{"formula": "surface-bound Al(CH3CH(CH2)CH3)F2 on Ni2Al3 (10-11), Al-terminated", "xc": "rev-vdW-DF2", "change in zero-point energy upon adsorption [eV]": 0, "work-function difference between the surface with and without the adsorbate, one adsorbate per 1.21 nm² [eV]": 0.08, "highest harmonic wavenumber of the adsorbate [cm-1]": 2999}
{"formula": "Al(acac)I2 adsorbed on Al/Cu-terminated η2-CuAl(001) (axes b < c < a)", "case": "acac: acetylacetonate", "xc": "rev-vdW-DF2", "remark": "some starts fell apart, so it may be short-lived", "change in zero-point energy upon adsorption [eV]": -0.03, "total net Bader charge summed over the adsorbate atoms [e]": -1.69, "work-function difference between the surface with and without the adsorbate, one adsorbate per 1.48 nm² [eV]": 0.02, "highest harmonic wavenumber of the adsorbate [cm-1]": 3057}
{"formula": "Al(CH3CH(CH2)CH3)2(hfac) adsorbed on Al/Cu-terminated θ-CuAl2(101)", "case": "hfac: hexafluoroacetylacetonate", "xc": "rev-vdW-DF2", "remark": "the surface itself rearranges", "change in zero-point energy upon adsorption [eV]": -0.04, "total net Bader charge summed over the adsorbate atoms [e]": -1.64, "work-function difference between the surface with and without the adsorbate, one adsorbate per 1.88 nm² [eV]": 0.13, "highest harmonic wavenumber of the adsorbate [cm-1]": 3083}